Relaxed structures from a DFT study of an adatom of Cl on free-standing monolayer BiOCl

They can include metastable forms and reference structures, such as a clean host or a free molecule. Learned potentials proposed many of the starting structures, and made any amorphous part.

A slab (Bi50Cl51O50, charge -2, net moment 1 μB), relaxed in r2SCAN+rVV10:
151
Lattice="19.2536 0 0 0 19.2536 0 0 0 21" pbc="T T F"
Cl 7.724 3.846 6.715
Cl 11.567 3.844 6.735
Cl 3.847 7.724 6.715
Cl 7.715 7.714 6.699
Cl 11.56 7.694 6.705
Cl 15.41 7.686 6.735
Cl 11.539 11.539 6.699
Cl 15.407 11.529 6.715
Cl 3.844 11.567 6.735
Cl 7.694 11.56 6.705
Cl 7.686 15.409 6.735
Cl 11.53 15.407 6.715
Cl 0 0 6.819
Cl 3.903 0 6.754
Cl 7.698 -0.001 6.751
Cl 11.556 0 6.751
Cl 15.35 -0.001 6.752
Cl 0.001 3.903 6.753
Cl 3.88 3.879 6.762
Cl 15.395 3.859 6.778
Cl 0 7.698 6.751
Cl 0.001 11.555 6.751
Cl 0 15.35 6.753
Cl 3.859 15.395 6.778
Cl 15.373 15.373 6.761
Bi 9.635 1.919 8.147
Bi 5.782 5.781 8.131
Bi 9.634 5.776 8.129
Bi 13.485 5.768 8.143
Bi 1.919 9.635 8.147
Bi 5.777 9.634 8.129
Bi 9.627 9.627 8.117
Bi 13.477 9.619 8.129
Bi 17.335 9.619 8.147
Bi 5.768 13.485 8.143
Bi 9.619 13.477 8.129
Bi 13.472 13.472 8.131
Bi 9.619 17.335 8.147
Bi 5.755 1.943 8.167
Bi 13.522 1.91 8.176
Bi 17.343 5.731 8.176
Bi 1.943 5.756 8.166
Bi 1.91 13.523 8.177
Bi 17.311 13.498 8.166
Bi 5.731 17.343 8.177
Bi 13.498 17.311 8.166
Bi 1.877 1.877 8.286
Bi 17.392 1.862 8.298
Bi 1.862 17.392 8.299
Bi 17.377 17.377 8.285
O 5.76 0.01 9.439
O 9.627 0 9.414
O 7.711 1.922 9.412
O 11.556 1.921 9.419
O 5.832 3.879 9.385
O 9.634 3.852 9.39
O 13.473 3.865 9.426
O 0.01 5.76 9.438
O 3.88 5.832 9.385
O 7.723 5.798 9.391
O 11.548 5.78 9.398
O 15.388 5.781 9.426
O 1.922 7.711 9.411
O 5.798 7.723 9.391
O 9.634 7.709 9.379
O 13.474 7.705 9.398
O 17.333 7.697 9.419
O 0 9.627 9.414
O 3.852 9.634 9.39
O 7.709 9.634 9.379
O 11.545 9.619 9.379
O 15.402 9.619 9.39
O 5.78 11.548 9.398
O 9.62 11.544 9.379
O 13.455 11.53 9.391
O 17.332 11.542 9.411
O 1.921 11.556 9.419
O 15.374 13.422 9.385
O 3.865 13.473 9.426
O 7.706 13.473 9.398
O 11.53 13.455 9.391
O 19.243 13.493 9.438
O 5.781 15.388 9.427
O 9.619 15.401 9.391
O 13.422 15.374 9.385
O 7.697 17.332 9.419
O 11.542 17.331 9.412
O 13.493 19.243 9.438
O 2.034 0.013 9.468
O 15.381 1.944 9.495
O 0.014 2.034 9.468
O 3.889 1.97 9.489
O 1.97 3.889 9.489
O 17.309 3.873 9.496
O 1.945 15.381 9.496
O 17.283 15.365 9.488
O 19.24 17.218 9.466
O 3.873 17.309 9.496
O 15.365 17.283 9.488
O 17.219 19.24 9.466
Bi 3.842 0.031 10.716
Bi 7.699 0.006 10.681
Bi 0.031 3.842 10.715
Bi 11.55 3.846 10.672
Bi 3.877 3.877 10.74
Bi 7.709 3.859 10.657
Bi 15.382 3.871 10.707
Bi 0.006 7.699 10.68
Bi 3.859 7.709 10.657
Bi 7.71 7.709 10.652
Bi 11.551 7.702 10.654
Bi 15.408 7.703 10.672
Bi 11.544 11.544 10.652
Bi 15.394 11.545 10.657
Bi 3.846 11.55 10.672
Bi 7.703 11.551 10.654
Bi 19.248 11.555 10.68
Bi 3.871 15.382 10.707
Bi 7.703 15.407 10.672
Bi 11.545 15.394 10.657
Bi 15.376 15.377 10.739
Bi 19.222 15.412 10.715
Bi 11.555 19.248 10.68
Bi 15.411 19.222 10.714
Bi 0 0.002 11.791
Cl 9.635 1.929 12.084
Cl 5.872 1.982 12.1
Cl 13.417 1.951 12.116
Cl 5.844 5.843 12.094
Cl 9.639 5.798 12.077
Cl 13.447 5.807 12.094
Cl 17.303 5.837 12.116
Cl 1.983 5.871 12.1
Cl 1.93 9.634 12.084
Cl 5.798 9.639 12.077
Cl 9.627 9.627 12.073
Cl 13.456 9.614 12.077
Cl 17.324 9.619 12.084
Cl 1.95 13.416 12.117
Cl 5.807 13.446 12.094
Cl 13.41 13.41 12.094
Cl 17.272 13.382 12.1
Cl 9.614 13.455 12.077
Cl 5.837 17.303 12.117
Cl 9.62 17.324 12.084
Cl 13.383 17.271 12.1
Cl 17.277 1.977 12.169
Cl 1.978 17.274 12.171
Cl 2.271 2.269 12.301
Cl 16.987 16.984 12.299
Cl -0.001 19.25 14.301

A slab (Bi50Cl51O50, charge -2, net moment 1 μB), relaxed in rev-vdW-DF2:
151
Lattice="19.3842 0 0 0 19.3842 0 0 0 21" pbc="T T F"
Cl 7.749 0 6.928
Cl 11.635 0 6.928
Cl 7.753 3.874 6.916
Cl 11.631 3.874 6.916
Cl 0 7.749 6.928
Cl 3.875 7.753 6.916
Cl 7.754 7.754 6.902
Cl 11.63 7.754 6.902
Cl 15.51 7.753 6.916
Cl 0 11.635 6.928
Cl 3.874 11.631 6.916
Cl 7.754 11.63 6.902
Cl 11.629 11.63 6.902
Cl 15.51 11.631 6.916
Cl 7.753 15.51 6.916
Cl 11.631 15.51 6.916
Cl 0 0 7.024
Cl 3.878 0 6.974
Cl 15.506 0 6.974
Cl 0 3.878 6.974
Cl 3.879 3.878 6.956
Cl 15.506 3.878 6.955
Cl 0 15.506 6.974
Cl 3.878 15.506 6.956
Cl 15.506 15.506 6.956
Bi 9.692 1.938 8.341
Bi 5.814 5.814 8.338
Bi 9.692 5.816 8.332
Bi 13.57 5.814 8.337
Bi 1.938 9.692 8.341
Bi 5.816 9.692 8.332
Bi 9.692 9.692 8.325
Bi 13.568 9.692 8.331
Bi 17.446 9.692 8.34
Bi 5.814 13.57 8.338
Bi 9.692 13.568 8.332
Bi 13.57 13.57 8.337
Bi 9.692 17.446 8.341
Bi 5.795 1.94 8.357
Bi 13.589 1.94 8.356
Bi 1.94 5.795 8.356
Bi 17.444 5.795 8.356
Bi 1.94 13.589 8.357
Bi 17.444 13.589 8.357
Bi 5.795 17.444 8.357
Bi 13.589 17.444 8.356
Bi 1.894 1.894 8.49
Bi 17.49 1.894 8.49
Bi 1.894 17.491 8.491
Bi 17.49 17.491 8.49
O 5.818 0 9.635
O 9.692 0 9.619
O 13.566 0 9.635
O 7.757 1.939 9.623
O 11.628 1.939 9.623
O 5.827 3.889 9.624
O 9.692 3.879 9.609
O 13.557 3.889 9.623
O 0 5.818 9.635
O 3.889 5.827 9.623
O 7.759 5.821 9.61
O 11.625 5.821 9.61
O 15.496 5.827 9.623
O 1.939 7.757 9.623
O 5.821 7.759 9.61
O 9.692 7.757 9.602
O 13.563 7.759 9.61
O 17.445 7.756 9.623
O 0 9.692 9.619
O 3.879 9.692 9.609
O 7.757 9.692 9.602
O 11.627 9.692 9.602
O 15.505 9.692 9.608
O 1.939 11.628 9.623
O 5.821 11.625 9.61
O 9.692 11.627 9.602
O 13.563 11.625 9.61
O 17.445 11.628 9.623
O 0 13.566 9.635
O 3.889 13.557 9.624
O 7.759 13.563 9.61
O 11.625 13.563 9.61
O 15.495 13.557 9.623
O 5.826 15.495 9.624
O 9.692 15.505 9.609
O 13.557 15.495 9.623
O 7.756 17.445 9.623
O 11.628 17.445 9.623
O 3.902 1.952 9.678
O 15.482 1.952 9.677
O 1.952 3.903 9.677
O 17.432 3.903 9.677
O 1.952 15.482 9.678
O 17.432 15.481 9.678
O 3.902 17.432 9.678
O 15.482 17.432 9.677
O 1.98 0 9.754
O 17.405 0 9.754
O 0 1.98 9.754
O 0 17.404 9.754
Bi 3.905 0 10.944
Bi 7.759 0 10.899
Bi 11.625 0 10.898
Bi 15.478 0 10.943
Bi 0 3.906 10.943
Bi 3.895 3.895 10.925
Bi 7.758 3.878 10.893
Bi 11.626 3.878 10.893
Bi 15.489 3.895 10.925
Bi 0 7.759 10.898
Bi 3.878 7.759 10.893
Bi 7.756 7.756 10.884
Bi 11.629 7.755 10.884
Bi 15.506 7.758 10.893
Bi 0 11.625 10.898
Bi 3.878 11.626 10.893
Bi 7.756 11.628 10.884
Bi 11.628 11.628 10.884
Bi 15.506 11.626 10.893
Bi -0.001 15.479 10.944
Bi 3.894 15.49 10.926
Bi 7.758 15.506 10.893
Bi 11.626 15.506 10.893
Bi 15.489 15.489 10.925
Bi -0.001 0.001 11.454
Cl 9.692 1.943 12.321
Cl 2.013 2.011 12.32
Cl 5.864 1.968 12.346
Cl 13.521 1.968 12.346
Cl 17.374 2.011 12.318
Cl 5.842 5.842 12.325
Cl 9.692 5.827 12.314
Cl 13.543 5.842 12.325
Cl 1.968 5.863 12.346
Cl 17.416 5.864 12.346
Cl 1.943 9.692 12.321
Cl 5.828 9.692 12.315
Cl 9.692 9.692 12.31
Cl 13.557 9.692 12.314
Cl 17.441 9.692 12.32
Cl 1.968 13.52 12.346
Cl 5.841 13.542 12.325
Cl 13.543 13.542 12.325
Cl 17.416 13.52 12.346
Cl 9.692 13.557 12.315
Cl 2.011 17.372 12.32
Cl 5.863 17.416 12.346
Cl 9.692 17.441 12.321
Cl 13.521 17.416 12.346
Cl 17.373 17.371 12.319
Cl 0.001 -0.001 14.098
